Calculated properties

Calculations on tetragonal GeSc2Te4 (100) (I-4m2, #119) (slab thickness = 5.9 Å) with DFT (LDA) yield a computed band gap of 0.63 eV. With DFT (r2SCAN), we obtain for orthorhombic Cs2Au2I5Br (Fmm2, #42) (remark: doubtful: it includes the strain energy of another functional's geometry) an energy of mixing from CsAuBr3 and CsAuI3 in the I4/mmm structure of 3.088 meV/atom.